ScHf$_{5}$Zr$_{3}$ (P6$_{3}$/mcm)
functional: r²SCAN
colour CIELAB (L*): 78
colour CIELAB (a*): -1
colour CIELAB (b*): -3
colour CIELAB (C*): 3

GdMnGe (Pnma)
functional: r²SCAN
colour CIELAB (L*): 75
colour CIELAB (a*): 0.00
colour CIELAB (b*): 3
colour CIELAB (C*): 3

Ca$_{2}$Cu$_{4}$Zn$_{3}$Ga (P$\bar{4}$m2)
functional: r²SCAN
colour CIELAB (L*): 92
colour CIELAB (a*): -2
colour CIELAB (b*): 8
colour CIELAB (C*): 8

Mg$_{2}$Pd$_{3}$Si (R$\bar{3}$m)
functional: r²SCAN
colour CIELAB (L*): 83
colour CIELAB (a*): 0.00
colour CIELAB (b*): 7
colour CIELAB (C*): 7

Mg2PdIn2 (I41/amd)
functional: r²SCAN
colour CIELAB (L*): 89
colour CIELAB (a*): 1
colour CIELAB (b*): 2
colour CIELAB (C*): 2

ordered Hf$_{0.25}$Zr$_{0.75}$Si (Pm)
functional: r²SCAN
colour CIELAB (L*): 75
colour CIELAB (a*): 2
colour CIELAB (b*): 5
colour CIELAB (C*): 5

ThRuIn (C2/m)
functional: r²SCAN
colour CIELAB (L*): 77
colour CIELAB (a*): -1
colour CIELAB (b*): 4
colour CIELAB (C*): 4

MgZrAs$_{2}$ (R$\bar{3}$m)
functional: r²SCAN
colour CIELAB (L*): 66
colour CIELAB (a*): 12
colour CIELAB (b*): 7
colour CIELAB (C*): 14